Computed values

Formula & Symmetry & Theory & Magnetic moment [μB/atom] \\
\hline
Zn$_{4}$P$_{6}$N$_{12}$S & I$\bar{4}$3m & r²SCAN & 0.00 \\
Mg$_{3}$Rh$_{8}$Tl$_{4}$Sn$_{3}$ & R$\bar{3}$m & r²SCAN & 0.00 \\
ZnGaPS & R3m & r2SCAN+rVV10 & 0.00 \\
Pt$_{3}$Ga$_{5}$Si & P3m1 & r²SCAN & 0.00 \\
TlAlSi$_{2}$P$_{4}$ & P$\bar{4}$2m & r2SCAN+rVV10 & 0.00 \\
TiWAlB$_{6}$ & R3m & r²SCAN & 0.00 \\
ZnSiF$_{6}$ & R$\bar{3}$ & HSE06+D3 & 0.00 \\
RbBr$_{2}$F & P$\bar{6}$m2 & r²SCAN & 0.00 \\
EuRhIn$_{2}$ & Cmcm & r²SCAN & 1.74 \\
Sr$_{2}$ScO$_{3}$Cl & P4/nmm & r2SCAN+rVV10 & 0.00 \\
LiHf$_{2}$Os$_{3}$Si$_{3}$ & Amm2 & GGA-PBEsol & 0.00 \\
Ba$_{2}$RhTaO$_{6}$ & P4/mmm & r²SCAN & 0.00 \\